According to PBEsol on r2SCAN+rVV10 geometries, an unsupported 6-cation-layer (100) slab cleaved from ferroelectric o-HfO2 (Pca21) (polarization along c, 1×2 in-plane cell, no adsorbates, 1 Si-for-Hf substitutions per 51 Å² cell, dopants one cation layer below the surface) (remark: the same calculation in r2SCAN+rVV10 missed its lab check; the doped film is only metastable; includes the doped film's leaving its phase with the dopants in the middle) has a segregation energy, E(Si at this site) − E(Si at slab center) of 0.199 eV per Si.